TaSi₃C₄ in No. 156, neutral vacancy on the C sublattice (site 2 of 4), 32-atom supercell, elemental reference states
functional: GGA-PBE
defect formation energy: 2.07 eV

ScGa₂AlO₆ in No. 8, neutral vacancy on the Ga sublattice (site 2 of 2), 30-atom supercell, elemental reference states
functional: GGA-PBE
defect formation energy: 8.47 eV

Ti₄CN₃ in No. 166, neutral vacancy on the Ti sublattice (next to 3 C and 3 N), 32-atom supercell, elemental reference states
functional: r²SCAN
remark: doubtful: it includes the strain energy of another functional's geometry
defect formation energy: 5.29 eV

Al₃As₂Sb in No. 156, neutral vacancy on the Sb sublattice (site 2 of 2), 36-atom supercell, elemental reference states
functional: r²SCAN
remark: doubtful: it includes the strain energy of another functional's geometry
defect formation energy: 3.54 eV

SrGa₂H₂ in No. 164, neutral H self-interstitial, 30-atom supercell, elemental reference states
functional: PBE+D4
remark: doubtful: it includes the strain energy of another functional's geometry
defect formation energy: 1.07 eV

BeZnS₂ in No. 156, neutral Be-on-S antisite defect (next to 3 Be and 1 Zn), referenced to the elemental phases, 36 atoms per supercell, biaxial ε_∥ = -3% in (0001)
functional: GGA-PBEsol
remark: doubtful: it includes the strain energy of another functional's geometry
defect formation energy: 7.47 eV

Al₂CTe in No. 160, neutral O interstitial defect, 64-atom supercell, elemental reference states
functional: SevenNet-l3i5+D3(BJ) (machine-learned potential)
defect formation energy: -1.96 eV

Cd₃Zn₃Se₂Te₄ in No. 156, neutral vacancy on the Se sublattice (next to 3 Cd and 1 Zn), 36-atom supercell, elemental reference states
functional: r²SCAN
remark: doubtful: it includes the strain energy of another functional's geometry
defect formation energy: 2.99 eV

CdO in F-43m, neutral H interstitial, 32-atom cell, O-rich
functional: SevenNet-0+D3(BJ) (machine-learned potential)
defect formation energy: -0.55 eV

GeSb₂Te₄ in No. 166, neutral vacancy on the Ge sublattice, 28-atom supercell, elemental reference states
functional: GGA-PBE
remark: doubtful
defect formation energy: 0.61 eV

WAlBi in No. 107, neutral vacancy on the Al sublattice, 27-atom supercell, elemental reference states
functional: AM05
remark: doubtful: it includes the strain energy of another functional's geometry
defect formation energy: 1.32 eV

rock salt InN, neutral vacancy on the In sublattice, 32-atom host supercell, In-rich regime
functional: PBE+D4
remark: doubtful: it includes the strain energy of another functional's geometry
defect formation energy: 4.02 eV

MoTaS₂Se₂ in No. 156, neutral vacancy on the Se sublattice (next to 3 Ta), 24-atom supercell, elemental reference states
functional: MACE-MPA-0 (machine-learned potential)
remark: doubtful: it includes the strain energy of another functional's geometry
defect formation energy: 2.01 eV

Al₂TeSe in No. 160, neutral vacancy on the Al sublattice (next to 1 Al and 3 Te), 28-atom supercell, elemental reference states
functional: PET-OMat-S+D3(BJ) (machine-learned potential)
defect formation energy: 1.51 eV

NbW₂GeSi₅ in No. 8, neutral vacancy on the Si sublattice (site 5 of 5), 27-atom supercell, elemental reference states
functional: GGA-PBEsol
defect formation energy: 3.23 eV

Mo₂S₂SeTe in No. 156, neutral S-on-Se antisite defect, referenced to the elemental phases, 24 atoms per supercell, biaxial ε_∥ = -3% in (0001)
functional: DFT-LDA
remark: doubtful: it includes the strain energy of another functional's geometry
defect formation energy: -0.58 eV

Zn₄SSeTe₂ in No. 38, neutral vacancy on the Te sublattice, 32-atom supercell, elemental reference states
functional: GGA-PBE
defect formation energy: 2.86 eV

SnSi2Ge3 in P3m1, neutral Sn vacancy, 24-atom cell, from the pure elements
functional: GGA-PBE
remark: doubtful: it includes the strain energy of another functional's geometry
defect formation energy: 0.98 eV

In₂Ga₃AlN₆ in No. 6, neutral vacancy on the Ga sublattice (site 2 of 3), 24-atom supercell, elemental reference states
functional: PET-OMat-S (machine-learned potential)
defect formation energy: 6.47 eV

RuPtGeSi in No. 4, neutral vacancy on the Si sublattice, 32-atom supercell, elemental reference states
functional: AM05
remark: doubtful: it includes the strain energy of another functional's geometry
defect formation energy: 2.11 eV

PbCdSSe in R3m, neutral Se-on-Pb antisite, 28-atom cell, from the pure elements
functional: optB88-vdW
remark: doubtful: it includes the strain energy of another functional's geometry
defect formation energy: 1.71 eV

rhombohedral Sb2Te3 in R-3m, neutral Te vacancy (3-fold site), under +3% of biaxial strain in the (0001) plane, 35-atom cell, Te-rich
functional: PBE+D3(BJ)
defect formation energy: 1.73 eV

Ge in R-3m, neutral Ge interstitial, under +2% of biaxial strain in the (111) plane, 32-atom cell, from the pure elements
functional: DFT-LDA
remark: doubtful: it includes the strain energy of another functional's geometry
defect formation energy: 2.54 eV

α-LiAlO2 in R-3m, neutral Al vacancy, 64-atom cell, from the pure elements
functional: RPBE
remark: doubtful: it includes the strain energy of another functional's geometry
defect formation energy: 11.03 eV